Calculated properties

When NbN on AlGaSb2(001) is calculated with r2SCAN with HSE06 band edges (remark: this method failed a lab check: a barrier's change between two contacts on one III–V crystal; this method failed a lab check: a barrier's change between two nitrides or other such compounds on Si or Ge), the n-type SBH is 0.36 eV and the p-type SBH is 0.48 eV. We ran r2SCAN with HSE06 band edges on Ca2In on diamond(001) (remark: this method failed its lab check) and found that its n-type SBH is 4.54 eV and its p-type SBH is 0.76 eV. We ran r2SCAN with HSE06 band edges on Hf2Ga on 3C-SiC(110) (remark: this method failed its lab check) and found that its n-type SBH is 0.65 eV and its p-type SBH is 1.57 eV. When NbIr3 on 3C-SiC(001) is calculated with r2SCAN with HSE06 band edges (remark: this method failed its lab check), the n-type SBH is 0.83 eV and the p-type SBH is 1.39 eV. We ran r2SCAN with hybrid band edges on a-Hf0.7B0.3O1.85 in contact with 4H-SiC (remark: a learned potential made the glass; this method failed a lab check: barrier for electrons) and found that its barrier height for electrons going from the semiconductor to the insulator is 1.217 eV. When Cr3Ga on AlN(0001) is calculated with r2SCAN with HSE06 band edges (remark: this method failed its lab check), the n-type SBH is 2.33 eV and the p-type SBH is 3.28 eV. We ran r2SCAN+rVV10 with HSE06 band edges on Pd(111) on AlN(10−10) (wurtzite structure) and found that its n-type SBH is 3.54 eV. We ran r2SCAN+rVV10 with HSE06 band edges on NiAl(110) on top of scheelite-structured CaWO4(112) and found that its n-type SBH is 1.17 eV. We ran r2SCAN with HSE06 band edges on Ni on InGaP2(001) (remark: this method failed a lab check: a barrier's change between two contacts on one III–V crystal; this method failed a lab check: a barrier's change between two nitrides or other such compounds on Si or Ge) and found that its n-type SBH is 0.78 eV and its p-type SBH is 0.95 eV. When Pnma Ru4Si3(001) on R-3m NaHoS2(10-14) is calculated with r2SCAN+rVV10 with HSE06 band edges (remark: this method failed a lab check: a barrier's change between two metals on one substrate; 4f levels left out), the n-type SBH is 0.89 eV and the p-type SBH is 2.22 eV. We ran r2SCAN with HSE06 band edges on Rh on O-terminated diamond(001) (remark: this method failed its lab check) and found that its n-type SBH is 1.91 eV and its p-type SBH is 3.39 eV. We ran r2SCAN with hybrid band edges on a-P0.8Y0.2O2.3 in contact with 3C-SiC (remark: a learned potential made the glass; this method failed its lab check) and found that its barrier height for electrons going from the semiconductor to the insulator is 3.968 eV and its barrier height for holes going from the semiconductor to the insulator is 3.085 eV. We ran r2SCAN+rVV10 with HSE06 band edges on P42/mnm CoGa3(001) on P4/nmm AcOCl(001) (remark: this method failed a lab check: a barrier's change between two metals on one substrate) and found that its n-type SBH is 1.98 eV and its p-type SBH is 3.72 eV. When amorphous AlYO3 on 4H-SiC is calculated with r2SCAN with hybrid band edges (remark: a learned potential made the glass; this method failed a lab check: barrier for electrons), the barrier height for electrons going from the semiconductor to the insulator is 0.701 eV. When the Ccce AuSn4(001)/Cmcm CaPtO3(011) contact is calculated with r2SCAN+rVV10 with HSE06 band edges (remark: this method failed a lab check: a barrier's change between two metals on one substrate), the n-type SBH is 1.22 eV and the p-type SBH is 1.89 eV. We ran r2SCAN+rVV10 with HSE06 band edges on the Pmmn Cu3Al(001)/I-42d ZnSiAs2(110) contact (remark: this method failed a lab check: a barrier's change between two metals on one substrate) and found that its n-type SBH is 0.97 eV and its p-type SBH is 0.73 eV.